{"formula": "amorphous In-Ga-Zn oxide (In:Ga:Zn = 1:3:2)", "case": "O atom (bonded to 1 In and 2 Ga; 3.63 Å from the defect) at interstitial H (charge -1; as H on metal; nearest metals Ga at 1.8 Å, In at 2.1 Å, Ga at 2.5 Å, Zn at 2.6 Å and Ga at 2.6 Å)", "xc": "DFT (r2SCAN)", "remark": "not checked against measurements; a learned potential made the glass; usually not the lowest form at this charge; without the cell's charged background, about 0.2 eV higher per unit of positive charge; with the core hole its sign may differ", "initial-state O 1s binding energy relative to the average for oxygen in the defect-free film [eV]": -0.58, "initial-state O 1s core-level binding energy shift relative to the same atom in the defect-free structure [eV]": -0.31}
{"formula": "amorphous In-Ga-Zn oxide (In:Ga:Zn = 3:2:1)", "case": "O atom (bonded to 1 In, 1 Ga and 1 Zn; 3.45 Å from the defect) at interstitial H (charge -1; as a hydroxyl; nearest metals Ga at 2.6 Å, In at 2.7 Å, In at 2.8 Å, In at 3.0 Å and In at 3.4 Å)", "xc": "LAK on r2SCAN geometries", "remark": "such values missed their lab check; a learned potential made the glass; it may ionize in a larger cell; metals trap two of the electrons, and in HSE06 such forms are almost never as stable as charge +1", "C_Q(¹⁷O) [MHz]": -5.34}
{"formula": "zirconium(IV) carbide (ZrC)", "sg": "No. 225", "case": "Zn-on-Zr substitution", "xc": "DFT (r2SCAN)", "Bader charge on Zn [e]": 0.95, "magnetic moment on the Zn atom [μB]": 0, "V_rel [Å³]": -1.5, "d_min(Zn-C) [Å]": 2.41}
{"formula": "(101) surface of α-cristobalite SiO2 with 4.9 Q³ silanols/nm²", "case": "band of the C-C stretch of CH bonded to two C and Ru (mixed with the bend of CH bonded to two C and Ru; the higher in wavenumber of 2 such; 2 modes per cell) at the reacting site before the step O-Ru(C5H5)* + H2O + H2O → O-Ru(OH)* + CpH + H2O (earlier: RuCp2 binds at O-H and loses Cp as CpH), 1.6 nm² cell", "xc": "r2SCAN+rVV10", "remark": "such values missed their lab check in r2SCAN+rVV10", "intensity-weighted mean harmonic frequency [cm-1]": 1370, "harmonic band position after H → D exchange [cm-1]": 1343}